DFT results

monoclinic TaZrTe<sub>2</sub>S<sub>2</sub> (space group #10) by PBE+D3(BJ) → density of states within about 0.4 eV of the Fermi level 0.471 states/eV per atom, energy of mixing from TaZrS4 and TaZrTe4 in the P2/m structure 19.31 meV/atom
PdNi3 (space group P4/mmm), Ag substituting for Pd, 25% Ag by DFT-PBE → density of states within about 0.4 eV of the Fermi level 1.508 states/eV per atom, net spin moment of the cell 8.473 μB, largest spin moment on one atom 0.734 μB
Ta2W (space group P4/mmm), neutral Ta vacancy (next to 8 W), 24-atom cell by DFT-r2SCAN → density of states within about 0.4 eV of the Fermi level 0.981 states/eV per atom
β′-AuZn by r2SCAN+D3(BJ) → density of states within about 0.4 eV of the Fermi level 0.229 states/eV per atom
hexagonal Hf<sub>2</sub>S (space group #194), C<sub>i</sub><sup>0</sup>, supercell of 24 atoms by PW91 → density of states within about 0.4 eV of the Fermi level 0.392 states/eV per atom
rhombohedral InGaNAs (space group #160), N<sub>i</sub><sup>0</sup>, -1% biaxial strain in the (0001) plane of the ordered structure, 28-atom supercell by DFT-PBEsol → density of states within about 0.4 eV of the Fermi level 0.169 states/eV per atom
monoclinic TaNb<sub>3</sub>AsP<sub>3</sub> (space group #8), O<sub>P</sub> (site 3 of 3), 1 of 9 replaced by r2SCAN+D3(BJ)-ATM → density of states within about 0.4 eV of the Fermi level 0.236 states/eV per atom
YNi2Si2 (space group I4/mmm) by DFT-PBEsol → density of states within about 0.4 eV of the Fermi level 0.612 states/eV per atom
Ta2NbC2Si (space group I4mm), Mo substituting for Nb, 1 in 5 by DFT-PBE → density of states within about 0.4 eV of the Fermi level 0.365 states/eV per atom
tetragonal Fe<sub>4</sub>Co<sub>3</sub>Ni (space group #123), Cu<sub>Co</sub> (site 1 of 2), 8.33% Cu-doped by DFT-PBE → density of states within about 0.4 eV of the Fermi level 0.930 states/eV per atom, spin polarisation near the Fermi level -67.28 %, net spin moment of the cell 66.57 μB, largest spin moment on one atom 2.782 μB
monoclinic Ge<sub>3</sub>C (space group #8), Sb<sub>Ge</sub> (site 1 of 12), 1 of 36 replaced by DFT (LDA) → density of states within about 0.4 eV of the Fermi level 0.137 states/eV per atom
orthorhombic Ti<sub>2</sub>TaPd<sub>3</sub>Ge<sub>3</sub> (space group #38) by LAK → density of states within about 0.4 eV of the Fermi level 0.512 states/eV per atom
trigonal ZrTi<sub>2</sub>N<sub>3</sub> (space group #164), Zr<sub>Ti</sub><sup>0</sup>, supercell of 24 atoms by DFT (LDA) → density of states within about 0.4 eV of the Fermi level 0.372 states/eV per atom
tetragonal YSc<sub>4</sub>N<sub>5</sub> (space group #139) by r2SCAN+D3(BJ) → density of states within about 0.4 eV of the Fermi level 0.016 states/eV per atom
hexagonal MgZn (space group #194), Al<sub>Zn</sub>, 16.7% Al-doped by DFT-PBEsol → density of states within about 0.4 eV of the Fermi level 0.353 states/eV per atom
trigonal TaWS<sub>2</sub>Se<sub>2</sub> (space group #156), Sb<sub>Se</sub> (site 1 of 4), 1 of 12 replaced by DFT (LDA) (remark: doubtful: the average over energy may be far from the value at the Fermi level itself, and can even change the other way) → density of states within about 0.4 eV of the Fermi level 0.367 states/eV per atom
rhombohedral InAlNSb (space group #160) by DFT-PBEsol (remark: doubtful) → density of states within about 0.4 eV of the Fermi level 0.253 states/eV per atom
nickeline (NiAs) (space group P63/mmc) by vdW-DF-cx → density of states within about 0.4 eV of the Fermi level 0.609 states/eV per atom
rhombohedral HfZrC<sub>2</sub> (space group #166) by WC → density of states within about 0.4 eV of the Fermi level 0.157 states/eV per atom
ZrSnS<sub>2</sub>Te<sub>2</sub>, sheet by DFT-r2SCAN → density of states within about 0.4 eV of the Fermi level 0.226 states/eV per atom
orthorhombic Sn<sub>2</sub>Si (space group #74), Al<sub>Sn</sub> (next to 4 Sn), 1 of 20 replaced by DFT-PBEsol → density of states within about 0.4 eV of the Fermi level 0.161 states/eV per atom
orthorhombic CoWP (space group #62), Ni<sub>Co</sub>, 1 of 8 replaced by DFT-r2SCAN → density of states within about 0.4 eV of the Fermi level 0.586 states/eV per atom
trigonal Be<sub>2</sub>YNbSi<sub>2</sub> (space group #164), Be<sub>Si</sub><sup>0</sup>, supercell of 24 atoms by DFT-PBE → density of states within about 0.4 eV of the Fermi level 0.292 states/eV per atom
rock-salt HfN (space group Fm-3m) by DFT-r2SCAN → density of states within about 0.4 eV of the Fermi level 0.277 states/eV per atom
MgAg3 (space group I4/mmm), neutral Ag vacancy (site 2 of 2), 32-atom cell by DFT-PBEsol → density of states within about 0.4 eV of the Fermi level 0.289 states/eV per atom
C15 HfV2 (space group Fd-3m) by DFT-PBEsol → density of states within about 0.4 eV of the Fermi level 1.969 states/eV per atom
trigonal Au<sub>3</sub>MgZn<sub>2</sub> (space group #164) by r2SCAN+D4 → density of states within about 0.4 eV of the Fermi level 0.227 states/eV per atom
hexagonal MoCrC<sub>2</sub> (space group #194) by DFT-PBEsol → density of states within about 0.4 eV of the Fermi level 0.376 states/eV per atom
cubic SeS<sub>3</sub> (space group #229) by PBEsol+D3(BJ) → density of states within about 0.4 eV of the Fermi level 0.459 states/eV per atom
monoclinic Mn<sub>2</sub>Fe<sub>2</sub>Pt<sub>5</sub>Ni<sub>7</sub> (space group #3) by DFT-PBEsol → density of states within about 0.4 eV of the Fermi level 0.892 states/eV per atom, spin polarisation near the Fermi level -15.71 %, largest spin moment on one atom 3.293 μB, energy of mixing from Fe4Pt5Ni7 and Mn4Pt5Ni7 in the Cmm2 structure -4.654 meV/atom
Hf2TiSe6 (space group C2/m), In substituting for Hf, 25% In by vdW-DF-cx → density of states within about 0.4 eV of the Fermi level 0.252 states/eV per atom
TaCoW2 (space group F-43m), neutral W vacancy (next to 4 Co and 4 W), 32-atom cell by TPSS (remark: not the ground state) → density of states within about 0.4 eV of the Fermi level 0.661 states/eV per atom, spin polarisation near the Fermi level 18.14 %, net spin moment of the cell 10.07 μB, largest spin moment on one atom 1.335 μB